| formula | symmetry | system | functional | remark | net spin moment [μB per atom] |
|---|---|---|---|---|---|
| Hf3FeIr2 | P4/mmm, tetragonal | (001) in-plane biaxial strain of -2.4% | DFT (PBEsol) | doubtful | 0.13 |
| Nd2CuO4 | I4/mmm, tetragonal | at 3 GPa | r2SCAN-L | - | 0.82 |
| Mn3Ag4In | I4/mmm, tetragonal | fixed Mn3Pd4In cell | DFT (PBEsol) | - | 1.41 |
| CaCrIrGe2 | I-4m2, tetragonal | - | DFT (PBEsol) | - | 0.48 |
| MgFePd6 | P4/mmm, tetragonal | (001) in-plane biaxial strain of +1% | MVS | - | 0.56 |
| GdCuAl4Ge2 | R-3m, rhombohedral | - | r2SCAN meta-GGA | - | 0.89 |
| Fe2MnNi | Fm-3m, cubic | fixed Fe2MnPt cell | rVV10 | - | 2.24 |
| MnPdSeS3 | Cm, monoclinic | +1.6% uniaxial deformation along [010], cell otherwise fixed | SCAN+rVV10 | - | 0.49 |
| Rb2VCl2Br4 | I4/mmm, tetragonal | collinear up-up-down state | sX-LDA | - | 0.04 |
| BaMnAs2 | I4/mmm, tetragonal | at 1.5 GPa | DFT (PBEsol) | - | 0.00 |
| CrSiS3 | R-3, rhombohedral | - | rev-vdW-DF2 | not the ground state | 0.60 |
| Sc2FeCo3 | R-3m, rhombohedral | (0001) plane strained biaxially by +1.6%, remaining dimensions unchanged | TASK | - | 0.85 |
| SrCoPdO6 | P312, trigonal | - | BEEF-vdW | - | 0.33 |
| GdCoGe3 | I4mm, tetragonal | - | HSE06 hybrid DFT | - | 1.39 |
| GdAg2In | Fm-3m | +6.75% shear strain between [110] and [001] | r2SCAN meta-GGA | - | 1.81 |
| Ca2CoAlO6 | C2/m, monoclinic | fixed Ca2IrAlO6 cell | DFT (PBEsol) | - | 0.20 |